Computed values

[MACE-MPA-0 (machine-learned potential)] Mg2CdZnSe4 (R-3m, No. 166) (remark: without LO-TO splitting): highest Γ-point phonon frequency = 281 1/cm
[DFT-r2SCAN] ZrSi5N8 (I-4, No. 82): calculated bandgap = 3.87 eV
[DFT-PBE] fcc Fe (remark: not the ground state): calculated density = 8.696 g/cm3, mean nearest-neighbor separation = 2.471 Å, a-axis length = 3.494 Å, average nearest-neighbor distance at the 12-coordinate Fe site = 2.471 Å [measured: density 7.65 g/cm³ (γ, fcc, high-temperature phase), a = 3.656 Å (γ, fcc, high-temperature phase, above 908 C)]
[DFT-r2SCAN] HfRu3 (Pm-3m, No. 221): volume = 15.1 Å^3/atom
[DFT-HSE06] YAlO3 (R-3c, No. 167), at the lattice parameters of YCrO3: calculated minimum direct band gap = 6.313 eV
[DFT-PBEsol] BaPb3 (Pm-3m, No. 221) (remark: doubtful): density of states within about 0.2 eV of the Fermi energy = 0.324 states/eV per atom, Fermi-surface average of vF = 4.577 10⁵ m/s
[PBE+U] K2Fe2Ta4O13 (C2/m, No. 12): total magnetic moment per atom = 0.38 μB/atom
[DFT (LDA)] Sn2GeSiO8 (I-4, No. 82): calculated bandgap = 1.94 eV